Calculated properties

crystal, system, functional, remark, ⁶⁷Zn C_Q [MHz], quadrupolar asymmetry parameter η_Q
am-InGaZnO4, "Zn atom (bonded to 5 O; 3.91 Å from the defect) at an O vacancy (charge 0; the missing O was bonded to 1 In and 3 Zn; nearest metals Zn at 1.7 Å, Zn at 1.9 Å, In at 2.0 Å, Zn at 2.5 Å and Ga at 3.5 Å)", r²SCAN, such values missed their lab check; a learned potential made the glass; it may ionize in a larger cell, 23.4, 0.41